Crystal	Symmetry	System	Functional	Remark	Result
the aqueous cleavage of the Ti-O bond of Ti(OH)3-OTi(OH)3 (a cluster model of TiO2) by water	-	1 further explicit water, in pure water, hydrolysis	PBE0-D3(BJ)/SMD//B3LYP-D4	this method missed its lab check; the metal has fewer neighbors than in many solids, so may react far more easily than its film; the metal may hold too few waters; ωB97M-V's barriers on metals are below measured ones; forms with a further bridge, which can be much lower, were left out	Gibbs free energy barrier at 25 °C (largest rise from the reactants or any preceding minimum) 49.1 kJ/mol; common logarithm of the transition-state theory (TST) rate per bond per second in pure water at 25 °C 4.2
monoclinic Ga<sub>2</sub>O<sub>3</sub>	-	substitutional iridium on the gallium site (Ir<sub>Ga</sub>), charge +2, spin 1, on the Ga site with 6 O at a mean 2.00 Å, about Cs symmetry, nucleus: Ir with 6 O at 1.91 to 2.01 Å, part of the defect and with the most spin	HSE06	-	site spin magnetisation (Voronoi-cell integration) 1.202 electrons; s-projected spin magnetization within the atom's PAW sphere 0.070 electrons; net p-electron spin within the atom's projector augmented-wave sphere 0.007 electrons; atomic d spin population ρ<sub>d</sub> (PAW sphere) 1.218 electrons
bixbyite In2O3	Ia-3	Si on In's site next to interstitial O, charge +2, C1 symmetry, local vibrational mode: the 2nd highest of 5, mainly a stretch of O-Si	RPBE at r2SCAN's lattice	its lab check passed, but had no case like this	ν<sub>harm</sub> 715 1/cm
clean Ti(0001) surface	-	surface Ti atom (bonded to H and 9 Ti, and to O of the adsorbate; 0.1 Å above the adsorbate-free surface's top heavy atom; one of 2 alike) beside reacted EtOH (split into C2H5O (on Ti) and H (on Ti)), adsorbed at a surface density of 0.84 × 10¹⁴ per cm²	r2SCAN+rVV10	other products may be lower	Ti-H bond distance 2.03 Å; shortest Ti–Ti bond length 2.76 Å; largest bond length d(Ti–Ti) 3.05 Å; r(Ti_surf–O_ads) 2.14 Å
4H-SiC	P6<sub>3</sub>mc	interstitial copper atom (Cu<sub>i</sub>), polytype 4H, total charge Q = +1	r2SCAN + T-matrix	not checked against measurements; the defect's scattering is probably a little low; a charged defect's resonance can depend on the cell's size	lowest resonant phonon-scattering frequency, sharp or broad, from the scattering phase shifts 4.8 THz
clean monoclinic HfO<sub>2</sub>(001) slab	-	N atom (bonded to 2 C and Si) of intact adsorbed SiMe2(NMe2)2, adsorbed at a surface density of 0.95 × 10¹⁴ per cm²	r2SCAN+rVV10	the surface is metastable, as it has a lower form; a bond of the surface opens	shortest N–C bond length 1.45 Å; longest N–C bond 1.46 Å; N-Si bond distance 1.71 Å; vertical position with respect to the top non-H surface atom prior to adsorption 2.5 Å
amorphous InGaZnO<sub>4</sub> surface model (OH coverage = 6.9 nm⁻²)	-	band of the umbrella of CH3 bonded to Al (one mode per cell) at the reacting site before the step O-AlMe(OiPr)* + H2O → O-Al(OH)(OiPr)* + CH4 (earlier: AlMe2(OiPr) monomer binds at O-H and loses Me as CH4), supercell cross-section 1.2 nm²	PBEsol	not checked against measurements; one small patch, and a learned potential made the glass	integrated IR absorption intensity per cell, polarised along the surface normal 12 km/mol
zincblende InP	F-43m	phosphorus monovacancy (V_P), net charge +3 e	r2SCAN + T-matrix	not checked against measurements; the defect's scattering is probably a little low; a charged defect's resonance can depend on the cell's size; a lower structure may have been missed; this charge state may not be the stable one	lowest resonant phonon-scattering frequency, sharp or broad, from the scattering phase shifts 1.7 THz
aqueous [Zr(C<sub>7</sub>H<sub>5</sub>O<sub>3</sub>)(OH)<sub>3</sub>(H<sub>2</sub>O)<sub>2</sub>] complex	-	octahedral, singlet, ligand bound by 1 carboxyl O, protonated at phenolic O; ligand, in any protonation state: salicylate	ωB97M-V/SMD//B3LYP-D4 with 12 explicit outer waters	-	Σq_IAO(outer H2O) 0.12 e
amorphous 1:3:2 indium-gallium-zinc oxide	-	Zn atom (bonded to 4 O; 3.55 Å from the defect) at interstitial H (charge -1; as a hydroxyl; nearest metals Ga at 2.4 Å, Zn at 2.5 Å, In at 2.6 Å, Zn at 2.8 Å and Zn at 2.8 Å)	HSE06 on r2SCAN geometries	such values missed their lab check; a learned potential made the glass; metals trap two of the electrons, and in HSE06 such forms are almost never as stable as charge +1	C_Q (e²qQ/h) of ⁶⁷Zn 18.8 MHz
amorphous In-Zn oxide (In:Zn = 5:1)	-	O atom (bonded to 4 In at 2.11 to 2.49 Å) (the higher in coupling of 2 such), defect-free, quenched sample 5	LAK on r2SCAN geometries	such values missed their lab check; a learned potential made the glass	¹⁷O C_Q 2.80 MHz
perovskite-type CaTiO<sub>3</sub> in which lanthanum replaces 1 of the calcium atoms and scandium replaces 1 of the titanium atoms in 8 formula units	-	one quasirandom arrangement, vanishing stress tensor, sp. gr. P1, pseudocubic directions labeled so that a ≤ b ≤ c	PBEsol on r2SCAN+rVV10 geometries	this method missed its lab check	high-frequency dielectric constant along a 5.97; high-frequency dielectric constant along b 5.96; ε<sub>∞</sub> along c 5.92
polar orthorhombic (Pca21) Hf0.25Zr0.75O2 with Mg on 6.25% of the cation sites and compensating vacancies on 3.12% of the O sites	-	stress-free, one quasi-random Zr23Hf7Mg2O62 cell, single domain, axis 1 the long one and 3 along the polarization as counted from fluorite	LDA	not checked against measurements	d<sub>33</sub> -1.7 pm/V; d<sub>31</sub> 2.3 pm/V; d<sub>32</sub> -3.0 pm/V; d<sub>15</sub> 1.9 pm/V; d<sub>24</sub> 12.1 pm/V; effective d33,f of a film clamped by its substrate, along c -2.07 pm/V
amorphous 10:1:1 indium-gallium-zinc oxide	-	Zn atom (bonded to 5 O; 3.84 Å from the defect) at an O vacancy (charge 0; the missing O was bonded to 3 In and 1 Ga; nearest metals Ga at 1.7 Å, In at 1.9 Å, In at 2.4 Å, In at 2.9 Å and In at 3.5 Å)	LAK on r2SCAN geometries	such values missed their lab check; a learned potential made the glass	C_Q (e²qQ/h) of ⁶⁷Zn 15.7 MHz
nitrogen dangling bond with three Ga neighbours plus an added Cl atom, near the interface of Si<sub>3</sub>N<sub>4</sub> grown on the polar faces of Al<sub>0.25</sub>Ga<sub>0.75</sub>N	-	1.0 Å into the Al<sub>0.25</sub>Ga<sub>0.75</sub>N from its (000-1) nitrogen-face interface with Si<sub>3</sub>N<sub>4</sub> (interface 2)	TASK	one site in one model; a lower structure may be missing; the passivant also bonds to other atoms; the passivant doesn't stay bonded at the defect; the defect moves or rebonds away from this site; the same calculation in HSE06 missed its lab check	energy of the 0/-2 transition level relative to the valence-band edge of Al<sub>0.25</sub>Ga<sub>0.75</sub>N 1.40 eV
HfZrO<sub>4</sub>	Pc	complex of substitutional scandium on the hafnium site and substitutional titanium on the hafnium site (Sc<sub>Hf</sub>–Ti<sub>Hf</sub>), polar orthorhombic phase, Hf and Zr in alternate (001) planes, charge 0, spin 1/2, about C1 symmetry, nucleus: O with 1 Sc at 2.16 Å, 1 Ti at 2.16 Å, 1 Zr at 2.28 Å and 2 O at 2.40 to 2.48 Å, with the most spin	HSE06	a lower, rearranged state exists	net p-electron spin within the atom's projector augmented-wave sphere 0.646 electrons
reaction Ru(CH2CHCHCH2)(PhEt)* → Ru(CH2CHCHCH)(PhEt)* + H* on Ru(10-15) precovered with 5.9 O per nm²	-	1.69 nm² cell, PhEt: ethylbenzene	harmonic transition-state theory on RPBE//rev-vdW-DF2	the layer rearranges into a higher form than its reference, and a lower one may exist; the search may have missed a lower arrangement of the layer; may be too fast, as any rise to the separated fragments isn't counted	lg(k<sub>fwd</sub>/s⁻¹) at 200 °C 4.9; lg(k<sub>fwd</sub>/s⁻¹) at 300 °C 6.3; lg(k<sub>fwd</sub>/s⁻¹) at 400 °C 7.3; log10 of the reactive sticking coefficient at 300 °C, neglecting site blocking by the layer -11.3
O vacancy in the near-interface region of crystalline monoclinic ZrO<sub>2</sub>(001) on amorphous SiO<sub>2</sub>	-	5.9 Å into monoclinic ZrO<sub>2</sub> from interface 2, site bonded to 3 Zr	HSE06	one site in one model	total spin magnetic moment (q = +2) 0.00 μ_B; shortest Zr···Zr separation across the vacancy, charge state +2 3.68 Å
cubic GaAs	-	complex of substitutional beryllium on the gallium site and a gallium vacancy (Be<sub>Ga</sub>–V<sub>Ga</sub>), spin magnetic moments of 2 and 1 μB in charge states -2 and -3, respectively	DD-r2SCAN	the pair isn't bound at some charges	generalized coordinate change ΔQ, charge states -2/-3 2.98 amu^½ Å; largest single-atom relaxation between charge states -2 and -3 0.21 Å
amorphous 3:2:1 indium-gallium-zinc oxide	-	O atom (bonded to 3 In and 1 Ga; 2.99 Å from the defect) (the higher in coupling of 2 such) at an O vacancy (charge 0; the missing O was bonded to 3 In and 1 Ga; nearest metals In at 1.9 Å, In at 2.1 Å, In at 2.4 Å, Ga at 2.4 Å and Ga at 3.7 Å)	HSE06 on r2SCAN geometries	such values missed their lab check; a learned potential made the glass; it may ionize in a larger cell	¹⁷O C_Q 2.76 MHz
near-interface Ga dangling bond backed by three N, SiO<sub>2</sub> on GaN(1-100)	-	0.7 Å into the GaN from interface 2, total charge +1, reaction: Ga-H + H on an anion → bare Ga + H2	HISS	one path at one site in one model; the reactants have a lower arrangement; not checked against measurements	ΔE‡ (forward) 0.11 eV; reaction energy -0.25 eV
Si-Si bond cleavage in Si(SiH<sub>3</sub>)(OH)<sub>2</sub>-SiH<sub>3</sub> (a cluster model of silicon) by OH⁻ in aqueous solution	-	with 4 extra explicit water molecules and 1 M etchant, via an associative route	ωB97M-V/SMD//B3LYP-D4	this method missed its lab check	gas-phase electronic contribution to ΔG‡ at 25 °C 38.3 kJ/mol; continuum solvation correction ΔΔG_solv to the free-energy barrier at 25 °C 4.3 kJ/mol; zero-point correction to the Gibbs free energy barrier at 25 °C 2.0 kJ/mol; thermal enthalpy correction to ΔG‡ (excluding ZPE) at 25 °C -5.5 kJ/mol; entropic component of the activation free energy (−TΔS, 25 °C) 14.0 kJ/mol
clean Cu(111) surface	-	surface Cu atom (bonded to 9 Cu, and to W of the adsorbate; 0.1 Å above the adsorbate-free surface's top heavy atom; one of 3 alike) beside the adsorbed product of the step WCl4* → WCl3* + Cl* (earlier: WCl5 dissociates at its bond to Cl), adsorbed at a surface density of 1.14 × 10¹⁴ per cm²	r2SCAN ΔSCF on r2SCAN+rVV10 geometries	its lab check passed, but had no case like this; the product may have lower forms	E<sub>B</sub>(Cu 2p3/2) (E<sub>F</sub> = 0, calibrated to one experimental line) 932.59 eV; Cu 2p3/2 binding energy shift relative to the substrate peak -0.21 eV; Cu 2p3/2 initial-state shift vs. the substrate line -0.30 eV; final-state term of ΔE<sub>B</sub>(Cu 2p3/2) relative to the substrate peak 0.09 eV
the reaction Zr(cyclo[C(CH3)CHCCHCH])(MeCp)* → Zr(MeCp)* + cyclo[C(CH3)CHCCHCH]* on Al-terminated D023-ZrAl3(110)	-	-	harmonic transition-state theory on RPBE//rev-vdW-DF2	the saddle has no imaginary mode on a rigid slab; the barrier may be too low, as DFT didn't follow the whole path; DFT didn't follow the whole path	log10(k<sub>rev</sub>/s⁻¹) at 300 °C, per site at unit coverages 3.7
the reaction SiH2Br2* → SiH2Br* + Br* on Si-terminated Mo5Si3(110)	-	-	optB88-vdW//rev-vdW-DF2	the same calculation in rev-vdW-DF2 missed its lab check; it probably has a faster way to split	activation energy (E<sub>a</sub>) relative to the adsorbed reactant state 0.61 eV; apparent activation barrier, referenced to the gas-phase reactant -0.77 eV
O interstitial (O_i) near the interface, m-HfO<sub>2</sub>(001) on a-SiO<sub>2</sub>	-	0.3 Å into the monoclinic HfO2 from interface 2, bonded to 2 O at charge +2, bonded to 2 Hf + 1 Si at charge -2	HSE06	one site in one model; the defect moves or rebonds away from this site; its depth differs with its charge; this method missed its lab check	thermodynamic transition level ε(+2/+1) referenced to the valence band maximum of monoclinic HfO<sub>2</sub> 0.56 eV; (+2/+1) charge-state transition energy measured downward from the bottom of the monoclinic HfO<sub>2</sub> conduction band 5.12 eV; +2/+1 CTL referenced to the VBM of amorphous SiO<sub>2</sub> 1.17 eV; trap level (+2/+1) below E<sub>C</sub> of a-SiO<sub>2</sub> 6.30 eV; thermodynamic transition level ε(+1/0) referenced to the valence band maximum of monoclinic HfO<sub>2</sub> 1.92 eV; (+1/0) charge-state transition energy measured downward from the bottom of the monoclinic HfO<sub>2</sub> conduction band 3.76 eV
CH<sub>3</sub>CH<sub>2</sub>OH* dissociation to CH<sub>3</sub>CH<sub>2</sub>O* + H* on CO/Mo(110) with 10.7 CO species/nm²	-	cell cross-section 1.12 nm^2	RPBE//rev-vdW-DF2	the reactant is unbound in this method, so this means little	activation energy (E<sub>a</sub>) relative to the adsorbed reactant state 0.62 eV
Zn<sub>2</sub>SnO<sub>4</sub> (P<sub>4122</sub>) with Ge at 3.1×10²¹ cm⁻³ on 12.5% of Zn sites	-	periodic neutral impurity centers of point group 2, first coordination shell of 4 O, pristine r2SCAN lattice vectors, non-SOC calculation	HSE06 on r2SCAN geometries	not checked against measurements; another form is close in energy, and other methods may prefer it	shift caused by doping in the lowest of the levels split from the top of the valence band -0.064 eV; spectral weight carried by the lowest component of the split valence band maximum 49 %; doping-induced shift of the second-lowest sublevel of the split valence band edge 0.017 eV; SW of the 2nd-lowest VBM sublevel 41 %
amorphous 5:1:3 indium-gallium-zinc oxide	-	H atom (of a hydroxyl; nearest O at 0.978 and 1.81 Å; its O has Zn at 2.04 Å (which has 4 O), Zn at 2.04 Å (4 O), In at 2.26 Å (6 O)) at interstitial H (charge -1; as a hydroxyl; nearest metals Zn at 2.6 Å, In at 2.6 Å, Ga at 2.6 Å, Zn at 2.6 Å and Ga at 2.7 Å)	HSE06 on r2SCAN geometries	such values missed their lab check, which had only other elements; a learned potential made the glass; it may ionize in a larger cell; metals trap two of the electrons, and in HSE06 such forms are almost never as stable as charge +1; includes a lasting rearrangement of the glass	C_Q(²H) 0.250 MHz; η<sub>Q</sub> 0.03
P42/nmc HfO<sub>2</sub> containing 3.12 cation% Al, 3.12 cation% Sc and compensating vacancies on 1.56% of O sites	-	fully relaxed Hf<sub>30</sub>AlScO<sub>63</sub> supercell, one special quasi-random structure	PBEsol	the same calculation in r2SCAN+rVV10 missed its lab check; the tetragonal cell is distorted, and is tetragonal only on average	ε<sub>r</sub>^S (static, mean) 30.6; smallest principal component of the clamped static dielectric tensor 20.6; intermediate principal component of the static permittivity tensor (clamped) 32.9; largest principal static relative permittivity ε^S 38.4
the reactant complex of the gas-phase ligand exchange Rh(CH3)Cl2 + Al(CH3)3 → Rh(CH3)2Cl + Al(CH3)2Cl	-	triplet	ωB97X-D3(BJ)	-	entropy change from the isolated reactants at 298 K and 1 bar -173.9 J/(mol K); internuclear distance R(Rh–Al) of the additional bond between the two reactant fragments 2.53 Å; bond order (Mayer) of the additional Rh···Al bonding interaction between the reactants 0.35; sum of Hirshfeld atomic charges Σq over the fragment from reactant 1 -0.04 e; spin density summed over the first reactant's atoms 1.75
GaMe3 adsorbed on GaN(10-10), with one NH2 on each top Ga and one H on each top N	-	1.01 intact molecules per nm²	r2SCAN+rVV10	-	length of the shortest adsorbate-to-surface Ga-N bond 2.12 Å; maximum change in Ga–C bond length upon adsorption 0.043 Å